Q: What does HISS give for an O vacancy with 2 N in place of 2 O beside it near the interface of monoclinic HfO2(001) on amorphous SiO2 (distance to interface 1 = 0.7 Å, in m-HfO₂) (remark: one site in one model; involves a charge at which two N have bonded as N2 or its anion; the defect moves or rebonds away from this site; a nearby site is lower; a lower state of another sort isn't counted; the same calculation in HSE06 missed its lab check)?
A: The thermodynamic transition level ε(+5/+2) referenced to the valence band maximum of monoclinic HfO₂ is 2.08 eV.